Computed values

Al3 As1 Ga2 P4 in Imm2 was studied in GW (G0W0 from r²SCAN), where its calculated direct band gap equals 2.356 eV.

Within HSE06, ScAlN2 in P-4m2 (-1% biaxial strain in the (110) plane) is found to have a calculated direct band gap of 4.175 eV.